Calculated properties

Sc6Sb2AsSe3 [#12] by r2SCAN meta-GGA -> mean net atomic charge of Sc from Bader analysis 1.61 e, mean net atomic charge of Sb from Bader analysis -1.63 e, mean net atomic charge of As from Bader analysis -1.89 e, mean net atomic charge of Se from Bader analysis -1.50 e
Sr6AuSn2 [P21/c] by r2SCAN meta-GGA -> mean net atomic charge of Sr from Bader analysis 1.13 e, mean net atomic charge of Au from Bader analysis -1.76 e, mean net atomic charge of Sn from Bader analysis -2.50 e